Zr₂Si₃C₅ in P3m1, No. 156 was studied in DFT-PBEsol, where its volume equals 13 Å³/atom.